Compound & Case & Method & Remark & Relative phase energy E − E(rutile) [meV per formula unit] \\
\hline
α-PbO₂ phase of TiO₂ with 1 barium in place of titanium and 1 oxygen vacancy per 8 formula units & minimum-energy configuration among those examined, at zero applied stress & DFT (LDA) & the same calculation in r2SCAN+rVV10 missed its lab check; the rutile cell is partly reconstructed; the α-PbO2-type cell is probably only metastable; the α-PbO2-type cell is partly reconstructed; these methods wrongly put other TiO2 phases below rutile; the α-PbO2-type cell's phonons weren't tested & -162.9 \\
anatase TiO2 with 6 Ge for Ti in 8 formula units & one quasi-random cell, stress-free & r²SCAN+rVV10 & this method missed its lab check; these methods wrongly put other TiO2 phases below rutile & 186.3 \\
(Al, V) co-doped TiO₂ in the α-PbO₂ structure (1 Al and 1 V on Ti sites per 16 f.u.) & minimum-energy configuration among those examined, at zero applied stress & DFT (LDA) & the same calculation in r2SCAN+rVV10 missed its lab check; these methods wrongly put other TiO2 phases below rutile; the α-PbO2-type cell's phonons weren't tested & -30.2 \\
oxygen-deficient brookite TiO₂ with 1 O vacancy and 2 Ti-site Al per 16 f.u. & minimum-energy configuration among those examined, at zero applied stress & r²SCAN+rVV10 & this method missed its lab check; these methods wrongly put other TiO2 phases below rutile; the brookite cell's phonons weren't tested & 6.5 \\
α-PbO₂ phase of TiO₂ with 2 neodymium in place of titanium and 1 oxygen vacancy per 8 formula units & minimum-energy configuration among those examined, at zero applied stress & DFT (LDA) & the same calculation in r2SCAN+rVV10 missed its lab check; the rutile cell is partly reconstructed; the α-PbO2-type cell is probably only metastable; the α-PbO2-type cell is partly reconstructed; these methods wrongly put other TiO2 phases below rutile; the α-PbO2-type cell's phonons weren't tested & -192.4 \\
anatase TiO2 with 1 Si for Ti in 16 formula units & stress-free & HSE06 on r²SCAN+rVV10 geometries & the same calculation in r2SCAN+rVV10 missed its lab check; these methods wrongly put other TiO2 phases below rutile & -80.5 \\
scandium- and antimony-doped TiO₂ anatase (4 Sc and 4 Sb in place of titanium in 8 formula units) & minimum-energy configuration among those examined, at zero applied stress & r²SCAN+rVV10 & this method missed its lab check; these methods wrongly put other TiO2 phases below rutile & 183.9 \\
Hf-substituted anatase TiO₂ (3 Hf on Ti sites per 8 formula units) & one quasi-random realization, no residual stress & HSE06 on r²SCAN+rVV10 geometries & the same calculation in r2SCAN+rVV10 missed its lab check; these methods wrongly put other TiO2 phases below rutile & -88.6 \\
anatase TiO2 with 4 Mg for Ti and 8 Ta for Ti in 12 formula units & lowest arrangement found, stress-free & DFT-PBEsol & the same calculation in r2SCAN+rVV10 missed its lab check; these methods wrongly put other TiO2 phases below rutile & 56.5 \\
(Zn, Sb) co-doped TiO₂ in the α-PbO₂ structure (1 Zn and 2 Sb on Ti sites per 8 f.u.) & minimum-energy configuration among those examined, at zero applied stress & DFT-PBEsol & the same calculation in r2SCAN+rVV10 missed its lab check; these methods wrongly put other TiO2 phases below rutile; the α-PbO2-type cell's phonons weren't tested & -20.3 \\
brookite SnO2 & stress-free & DFT (LDA) & the same calculation in r2SCAN+rVV10 missed its lab check; the brookite cell's phonons weren't tested & 190.1 \\
α-PbO₂-type TiO₂ supercell (8 formula units) containing 1 Bi_Ti and 1 F_O substitutional defects & minimum-energy configuration among those examined, at zero applied stress & HSE06 on r²SCAN+rVV10 geometries & the same calculation in r2SCAN+rVV10 missed its lab check; the α-PbO2-type cell is partly reconstructed; these methods wrongly put other TiO2 phases below rutile; the α-PbO2-type cell's phonons weren't tested & 10.4 \\
brookite TiO2 with 2 Al for Ti and 2 F for O in 8 formula units & minimum-energy configuration among those examined, at zero applied stress & HSE06 on r²SCAN+rVV10 geometries & the same calculation in r2SCAN+rVV10 missed its lab check; these methods wrongly put other TiO2 phases below rutile; the brookite cell's phonons weren't tested & -15.1 \\
α-PbO₂ phase of TiO₂ with 2 scandium in place of titanium and 1 oxygen vacancy per 8 formula units & minimum-energy configuration among those examined, at zero applied stress & DFT-PBEsol & the same calculation in r2SCAN+rVV10 missed its lab check; the α-PbO2-type cell is partly reconstructed; these methods wrongly put other TiO2 phases below rutile; the α-PbO2-type cell's phonons weren't tested & -14.4 \\
brookite TiO2 with 6 Zr for Ti in 8 formula units & one quasi-random cell, stress-free & DFT (LDA) & the same calculation in r2SCAN+rVV10 missed its lab check; the brookite cell is probably only metastable; these methods wrongly put other TiO2 phases below rutile; the brookite cell's phonons weren't tested & -25.5 \\
(Al, Ta) co-doped TiO₂ in the α-PbO₂ structure (1 Al and 1 Ta on Ti sites per 8 f.u.) & minimum-energy configuration among those examined, at zero applied stress & r²SCAN+rVV10 & this method missed its lab check; these methods wrongly put other TiO2 phases below rutile; the α-PbO2-type cell's phonons weren't tested & -28.2 \\
brookite TiO2 with 1 Al for Ti and 1 Cl for O in 16 formula units & lowest arrangement found, stress-free & r²SCAN+rVV10 & this method missed its lab check; the rutile cell can't hold a distortion that may lower it; these methods wrongly put other TiO2 phases below rutile; the brookite cell's phonons weren't tested & -6.3 \\
Al-doped, O-deficient anatase TiO₂ (2 Al_Ti + 1 V_O in 12 f.u.) & minimum-energy configuration among those examined, at zero applied stress & DFT (LDA) & the same calculation in r2SCAN+rVV10 missed its lab check; these methods wrongly put other TiO2 phases below rutile & -40.9 \\
α-PbO₂ phase of TiO₂ with 2 yttrium in place of titanium and 1 oxygen vacancy per 8 formula units & minimum-energy configuration among those examined, at zero applied stress & DFT-PBEsol & the same calculation in r2SCAN+rVV10 missed its lab check; the α-PbO2-type cell is probably only metastable; the α-PbO2-type cell is partly reconstructed; these methods wrongly put other TiO2 phases below rutile; the α-PbO2-type cell's phonons weren't tested & -84.6 \\
α-PbO₂ phase of TiO₂ with 2 erbium in place of titanium and 1 oxygen vacancy per 16 formula units & minimum-energy configuration among those examined, at zero applied stress & DFT-PBEsol & the same calculation in r2SCAN+rVV10 missed its lab check; the rutile cell can't hold a distortion that may lower it; the α-PbO2-type cell is partly reconstructed; these methods wrongly put other TiO2 phases below rutile; the α-PbO2-type cell's phonons weren't tested & -34.1 \\
Y-doped, O-deficient anatase TiO₂ (2 Y_Ti + 1 V_O in 24 f.u.) & minimum-energy configuration among those examined, at zero applied stress & r²SCAN+rVV10 & this method missed its lab check; the rutile cell can't hold a distortion that may lower it; these methods wrongly put other TiO2 phases below rutile & -11.7 \\
Sn-substituted anatase TiO₂ (1 Sn on Ti sites per 8 formula units) & at zero stress & DFT (LDA) & the same calculation in r2SCAN+rVV10 missed its lab check; these methods wrongly put other TiO2 phases below rutile & -3.5 \\
anatase TiO2 with 2 Y for Ti and 1 Mo for Ti in 8 formula units & lowest arrangement found, stress-free & r²SCAN+rVV10 & this method missed its lab check; the anatase cell is partly reconstructed; these methods wrongly put other TiO2 phases below rutile & -67.2 \\
16-formula-unit anatase TiO₂ cell containing 1 substitutional Ga_Ti and 1 interstitial H_i & minimum-energy configuration among those examined, at zero applied stress & r²SCAN+rVV10 & this method missed its lab check; the rutile cell can't hold a distortion that may lower it; these methods wrongly put other TiO2 phases below rutile & 18.0 \\
α-PbO2-type TiO2 with 2 Ta for Ti and 2 N for O in 8 formula units & lowest arrangement found, stress-free & r²SCAN+rVV10 & this method missed its lab check; these methods wrongly put other TiO2 phases below rutile; the α-PbO2-type cell's phonons weren't tested & -29.0 \\
(Y, P) co-doped TiO₂ in the α-PbO₂ structure (1 Y and 1 P on Ti sites per 8 f.u.) & minimum-energy configuration among those examined, at zero applied stress & HSE06 on r²SCAN+rVV10 geometries & the same calculation in r2SCAN+rVV10 missed its lab check; the α-PbO2-type cell is partly reconstructed; these methods wrongly put other TiO2 phases below rutile; the α-PbO2-type cell's phonons weren't tested & -39.1 \\
beryllium- and tungsten-doped TiO₂ anatase (1 Be and 1 W in place of titanium in 8 formula units) & minimum-energy configuration among those examined, at zero applied stress & DFT-PBEsol & the same calculation in r2SCAN+rVV10 missed its lab check; the rutile cell is partly reconstructed; these methods wrongly put other TiO2 phases below rutile & -10.6 \\
gallium- and antimony-doped TiO₂ anatase (1 Ga and 1 Sb in place of titanium in 8 formula units) & minimum-energy configuration among those examined, at zero applied stress & r²SCAN+rVV10 & this method missed its lab check; these methods wrongly put other TiO2 phases below rutile & 71.8 \\
oxygen-deficient brookite TiO₂ with 1 O vacancy and 2 Ti-site Lu per 16 f.u. & minimum-energy configuration among those examined, at zero applied stress & r²SCAN+rVV10 & this method missed its lab check; the rutile cell can't hold a distortion that may lower it; these methods wrongly put other TiO2 phases below rutile; the brookite cell's phonons weren't tested & -16.0 \\
(Al, V) co-doped TiO₂ in the α-PbO₂ structure (1 Al and 1 V on Ti sites per 8 f.u.) & minimum-energy configuration among those examined, at zero applied stress & HSE06 on r²SCAN+rVV10 geometries & the same calculation in r2SCAN+rVV10 missed its lab check; these methods wrongly put other TiO2 phases below rutile; the α-PbO2-type cell's phonons weren't tested & -4.1 \\
Ga-doped, O-deficient anatase TiO₂ (2 Ga_Ti + 1 V_O in 12 f.u.) & minimum-energy configuration among those examined, at zero applied stress & DFT-PBEsol & the same calculation in r2SCAN+rVV10 missed its lab check; these methods wrongly put other TiO2 phases below rutile & -68.7 \\
α-PbO2-type TiO2 with 1 La for Ti and 1 P for Ti in 8 formula units & lowest arrangement found, stress-free & r²SCAN+rVV10 & this method missed its lab check; the rutile cell is partly reconstructed; the α-PbO2-type cell is probably only metastable; the α-PbO2-type cell is partly reconstructed; these methods wrongly put other TiO2 phases below rutile; the α-PbO2-type cell's phonons weren't tested & -46.5 \\